Calculated properties

At the EAM (force field) level, the (100) surface of Pt4Ni5 (I4/mmm) (3.9 Å film) shows a surface energy of 2.60 J/m2. According to r²SCAN, copper at the silver position (Cu_Ag) in Cs4AgI3 (No. 65) (1 in 4) has a calculated widest gap near the Fermi level of 2.485 eV and a calculated gap between filled and empty levels of 2.485 eV. According to r²SCAN, the La8Zn(110) surface (No. 139) (15.1 Å film) has a mean distance to the nearest neighbour of 3.234 Å, a distance between the film's outermost nuclei of 12.29 Å and a shortest distance between two atoms of 3.075 Å. At the r2SCAN+SOC level, the ordered Ta2W0.5Mo0.5(110) surface (No. 123) (9.1 Å film) shows a work function of 4.79 eV. At the PBEsol level, a neutral magnesium-on-indium antisite (Mg_In) in Mg3Rh2PdIn3 (No. 189) (27-atom cell) shows a density of states within about 0.4 eV of the Fermi level of 0.443 states/eV per atom. At the r2SCAN+rVV10 level, phosphorus at the nickel position (P_Ni) in wolframite nickel tungstate (1 in 4) (remark: not the ground state) shows a calculated gap between filled and empty levels of 0.188 eV. According to r²SCAN, a neutral molybdenum-on-titanium antisite (Mo_Ti) (10-fold site) in Ti3WMo2B4 (No. 38) (30-atom cell) has a mean outward shift of the defect site's first shell of neighbours of 0.001 Å and a largest shift of a host atom of 0.025 Å. At the rev-vdW-DF2 level, Ga4AlAsSb4 (R3m) shows a density of states within about 0.4 eV of the Fermi level of 0.054 states/eV per atom. According to LDA, the copper(III) oxide(010) surface (No. 43) (14.9 Å film) has an electron affinity of 7.07 eV. At the PET-MAD-S 1.6 (machine-learned potential) level, ordered LuSe0.25S0.75 (No. 221) shows a bulk modulus of 103 GPa. At the HSE06 level, Fe11Ni2Co2Pt (No. 1) (close pair) (remark: doubtful: it includes the strain energy of another functional's geometry) shows an interaction energy of the pair (negative for attraction) of 1.063 eV. According to r²SCAN, a (110) film of Pd4AuCu (about 12 Å thick, with Cd for the outermost Au) has a calculated band gap of 0.00 eV.